Calculated properties

Within TASK, V_O with added H near the a-Al2O3/a-InGa3Zn2O8 interface (within non-crystalline Al2O3, 0.7 Å from interface no. 1) (remark: one site in one model; shallow levels aren't counted; the passivant doesn't stay bonded at the defect; includes a wider rearrangement of the stack) is found to have an equilibrium trap charge state with E_F at E_v of a-InGa3Zn2O8 of 3 e and a stable charge state at the CBM of amorphous InGa3Zn2O8 of 1 e.